[hybrid DFT (HSE06)] CsRb3Pd2H8 (P-4), at 4 GPa: conduction-band effective mass = 1.00 m0
[GLLB-SC] calcite-type InBO3 (R-3c): conduction-band effective mass = 0.46 m0
[r²SCAN+rVV10] monoclinic CuNCO (Cm), +3.6% strain along [010], no Poisson relaxation: conduction-band effective mass = 1.28 m0
[hybrid DFT (HSE06)] gittinsite (ZrCaSi2O7) (remark: doubtful): conduction-band effective mass = 2.21 m0
[DFT (LDA)] fcc argon, external pressure of 3 GPa: conduction-band effective mass = 0.49 m0 [experiment: Ar (solid, Fm-3m) at ambient pressure: electron mass 0.45 m_e (from Wannier series of methyl iodide impurity, impurity absorption spectra)]
[TASK] monoclinic Ge2PtSe2Te2 (C2/m) (remark: doubtful): conduction-band effective mass = 0.31 m0
[hybrid DFT (HSE06)] ilmenite-type MgGeO3 (R-3), -0.5% uniaxial strain along [0001]: conduction-band effective mass = 0.35 m0
[HSE06+D3] Ge2H6O2S (Cmcm): conduction-band effective mass = 0.77 m0
[DFT (r2SCAN)] tetragonal Be4RbAs3 (P4/mmm): conduction-band effective mass = 0.38 m0
[mTASK] C11H15CuCl2N2O2 (P1), at 1 GPa (remark: doubtful): conduction-band effective mass = 6.26 m0
[rVV10] AlGaTe2 (Cm), +1.5% biaxial strain in the (001) plane (remark: doubtful: the gap is so narrow that the bands may be inverted): conduction-band effective mass = 0.07 m0
[DFT-PBEsol] monoclinic Cd3MnMg4S4Te4 (Cm), uniaxially strained by +1.5% along [010] (remark: doubtful: the result may have an error that comes from the set-up or the analysis): conduction-band effective mass = 0.22 m0
[rev-vdW-DF2] trigonal YbCl2 (ytterbium(II) chloride) (P-3m1): conduction-band effective mass = 0.39 m0
[DFT-PBEsol] trigonal AlSiO3 (P-31m), uniaxially strained by +2% along [1-100]: conduction-band effective mass = 1.06 m0
[DFT-PBEsol] hexagonal PdCaO3 (P6_3mc), with the lattice vectors of CaNiO3: conduction-band effective mass = 1.11 m0
[mBJ] orthorhombic KRbC2O2 (Cmcm), uniaxially strained by +1.5% along [010]: conduction-band effective mass = 0.73 m0
[rVV10] C22H12S2 (P21), at 2 GPa: conduction-band effective mass = 1.60 m0
[r²SCAN+rVV10] triclinic C16H14IN3O2 (P1) (remark: doubtful): conduction-band effective mass = 5.91 m0
[optB88-vdW] AuPbSeF (P4/nmm): conduction-band effective mass = 0.36 m0
[DFT-PBEsol] perovskite thallium manganese fluoride: conduction-band effective mass = 0.48 m0
[DFT-PBEsol] Ba3Ti2O7 (Imm2), -1% biaxial strain in the (010) plane: conduction-band effective mass = 0.63 m0
[DFT-PBEsol] hexagonal lanthanum oxide (P-3m1), uniaxially strained by +2% along [11-20]: conduction-band effective mass = 1.27 m0
[HSE06+D3] C8H7BrO2 (P-1) (remark: doubtful): conduction-band effective mass = 6.68 m0
[mBJ] triclinic C2H8Cl2N4S2Zn (P-1): conduction-band effective mass = 6.75 m0
[DFT-PBEsol] tetragonal CuSrSF (P4/nmm), uniaxially strained by -2.4% along [001]: conduction-band effective mass = 0.32 m0
[DFT (r2SCAN)] hexagonal Sc2TlRbTe4 (P-6m2): conduction-band effective mass = 0.72 m0
[MS1] Mg6TiO8 (Fm-3m) (remark: doubtful): conduction-band effective mass = 3.01 m0
[SCAN] rhombohedral perovskite lanthanum aluminate, [0001], [11-20] shear strain component = +4.5%: conduction-band effective mass = 0.61 m0
[DFT-PBEsol] monoclinic Ba2SiTeSe3 (P2_1/m): conduction-band effective mass = 0.50 m0
[DFT (r2SCAN)] monoclinic Pb2Zn2KRb3 (Pm), (001)-plane biaxial strain: -2.25%: conduction-band effective mass = 0.43 m0
[DFT-PBEsol] monoclinic ordered AlP0.625As0.375 (Pm) (remark: doubtful): conduction-band effective mass = 0.31 m0
[DFT (r2SCAN)] rhombohedral MoMn3O6 (R-3) (remark: doubtful: the gap is so narrow that the bands may be inverted): conduction-band effective mass = 0.77 m0